compound & symmetry & case & functional & result \\
\hline
MnCo2Ir5 & Amm2 & (100) surface & RPBE & adsorption energy of N by RPBE -0.67 eV; adsorption energy of O by RPBE 0.36 eV; adsorption energy of N less that of O by RPBE -1.03 eV \\
ScGe & P63/mmc & - & r2SCAN & formation energy -0.82 eV per atom \\